LDA gives the (11-20) surface of Rb2YScS4 (space group P-3m1) (7.8 Å film) (remark: doubtful: it includes the strain energy of another functional's geometry) a surface energy γ of 0.67 J m⁻².
r2SCAN gives the (001) facet of Y₅Bi₄S (space group I4/m, no. 87) (thickness t = 9.2 Å) a surface energy γ of 0.51 J m⁻².
HISS predicts that Y₂Ga₃Al₃ (space group R-3m, no. 166) has an electronic DOS in a window of about ±0.4 eV centered on the Fermi energy of 0.288 states/eV per atom.
PBEsol predicts that a neutral zinc-site vacancy (VZn) in a sheet of MgZnBi (supercell of 24 atoms) (remark: doubtful) has a workfunction of 4.18 eV.